Computed values

Formula & Symmetry & System & Theory & Result \\
\hline
Mo1 Ni3 Re4 & Amm2 & - & r²SCAN & magnetic moment per atom 0.0 μ_B/atom \\
O2 Ti1 V1 & R$\bar{3}$m & non-spin-polarized & r²SCAN & mass density 5.85 g/cc; cohesive energy E$_c$ 5.84 eV/atom; Fermi-level density of states 1.08 per eV per atom \\